DFT results

RPBE//rev-vdW-DF2 run on dissociation of adsorbed Si₂H₆ into 2 adsorbed SiH₃ on Ru(0001) at an acac precoverage of 1.9 nm⁻², 1.59 nm² cell, acac: acetylacetonate (remark: the barrier may be too high, as the path starts above the reactants' lowest state; an earlier saddle may be higher) finished: energy of the transition state relative to the gas-phase reactant = -2.40 eV
RPBE//rev-vdW-DF2 run on reaction Ir(EtCp)(cod)* → Ir(EtCp)* + cod* on Ir(211) precovered with 7.7 NH per nm², 1.82 nm² cell, cod: 1,5-cyclooctadiene (remark: the path may rise further; only an estimate, as no saddle converged) finished: energy of the transition state relative to the gas-phase reactant = 2.65 eV
RPBE//rev-vdW-DF2 run on reaction Ti(N(CH3)2)2Cl2* → Ti(CH3NCH2)(N(CH3)2)Cl2* + H* on Al-terminated Al3Ti(110) precovered with 8.6 Cl per nm², 1.4 nm² cell (remark: the surface itself rearranges; may include a further rebuilding of the surface; the layer is metastable) finished: energy of the transition state relative to the gas-phase reactant = 1.94 eV
RPBE//rev-vdW-DF2 run on the reaction MoCp(CO)2(NO)* → MoCp(CO)(NO)* + CO* on Mo(110) precovered with 4.6 NH per nm², 1.75 nm² cell finished: energy of the transition state relative to the gas-phase reactant = -2.13 eV, energy of the transition state less that on the clean surface, both relative to the gas = 0.79 eV
RPBE//rev-vdW-DF2 run on reaction Al(CH3)3* → Al(CH3)2* + CH3* on Rh(211) precovered with 1.7 hfac per nm², 1.78 nm² cell, hfac: hexafluoroacetylacetonate (remark: the layer has a lower arrangement that the search missed; the layer rearranges into a higher form than its reference, and a lower one may exist; the search may have missed a lower arrangement of the layer) finished: energy of the transition state relative to the gas-phase reactant = 0.90 eV
optB88-vdW//rev-vdW-DF2 run on the reaction MoH2Cp2* → MoHCp2* + H* on Si-terminated tetragonal MoSi2(112) precovered with 3.6 N(CH3)2 per nm², 1.65 nm² cell (remark: the same calculation in rev-vdW-DF2 missed its lab check on clean surfaces' barriers; any barrier to entering the layer is left out) finished: energy of the transition state relative to the gas-phase reactant = 0.16 eV
r²SCAN+rVV10//rev-vdW-DF2 run on HI* → H* + I* on Si-terminated NiSi₂(111) with 6.9 I/nm² preadsorbed, 1.15 nm² cell (remark: the same calculation in rev-vdW-DF2 missed its lab check on clean surfaces' barriers; any barrier to entering the layer is left out) finished: energy of the transition state relative to the gas-phase reactant = 0.15 eV
RPBE//rev-vdW-DF2 run on the reaction Ni(iPr-dad)2* → Ni(iPr-dad)* + iPr-dad* on Ni/Si-terminated NiSi(111) precovered with 1.3 N(CH3)2 per nm², 1.54 nm² cell, iPr-dad: 1,4-diisopropyl-1,4-diazabutadiene (remark: the barrier may be too high, as the path starts above the reactants' lowest state; any barrier to entering the layer is left out; DFT didn't follow the whole path) finished: energy of the transition state relative to the gas-phase reactant = 2.26 eV
r²SCAN+rVV10//rev-vdW-DF2 run on hydrogen loss from adsorbed SiH₂Cl₂ (SiH₂Cl₂* → SiHCl₂* + H*) on the Si-terminated C54-TiSi₂(111) slab carrying 3.7 preadsorbed N(CH₃)₂/nm², 1.36 nm² cell (remark: the same calculation in rev-vdW-DF2 missed its lab check on clean surfaces' barriers; the layer rearranges into a higher form than its reference, and a lower one may exist; any barrier to entering the layer is left out) finished: energy of the transition state relative to the gas-phase reactant = 0.08 eV
RPBE//rev-vdW-DF2 run on the reaction Ni(acac)2* → Ni(acac)* + acac* on Al/Ni-terminated NiAl(110) precovered with 11.0 H per nm², 1.64 nm² cell, acac: acetylacetonate (remark: the saddle has no imaginary mode on a rigid slab; DFT didn't follow the whole path; the saddle is mainly another motion than the bond's breaking) finished: energy of the transition state relative to the gas-phase reactant = 0.71 eV
RPBE//rev-vdW-DF2 run on the reaction SiCl4* → SiCl3* + Cl* on Si-terminated PtSi(011) (axes b < a < c) precovered with 3.8 CH3 per nm², 1.58 nm² cell (remark: the saddle is mainly another motion than the bond's breaking) finished: energy of the transition state relative to the gas-phase reactant = 1.10 eV